Calculated properties

HfMoTi2O8 (Cmmm) by r2SCAN → calculated density 6.172 g/cm³, mean nearest-neighbour distance 1.979 Å, unit-cell edge length a 6.615 Å, b 6.648 Å, c-axis lattice parameter 6.096 Å, mean bond length between the Mo site and its 6 nearest neighbours 2.013 Å
GePb3C6 (Cm, #8) by PBE → average first-shell bond length around the Pb site 2.601 Å
LiAgH2 (I41/amd) by rev-vdW-DF2 (remark: doubtful: it includes the strain energy of another functional's geometry) → formation enthalpy 0.0 eV per atom
Mo2GeSi3 (Amm2) by MACE-MPA-0 (machine-learned potential) → formation enthalpy -0.4 eV per atom
K2Be2AsSb (P-6m2) by LDA (VWN) → CBM effective mass 0.45 m_e
WVSe2Te2 (P3m1) by rev-vdW-DF2 → calculated density 7.879 g/cm³, mean nearest-neighbour distance 2.588 Å, unit-cell edge length a 3.433 Å, c-axis lattice parameter 26.76 Å, mean bond length between the V site and its 6 nearest neighbours 2.595 Å
SnSe, nanosheet, strained +1% along both in-plane axes by PBEsol (remark: doubtful) → distance from tin to the furthest atom in its first coordination sphere 3.095 Å
NbSiCSn (Pmm2, #25) by PET-OMat-S (machine-learned potential) (remark: without LO-TO splitting) → highest optical phonon frequency at Γ 799 cm-1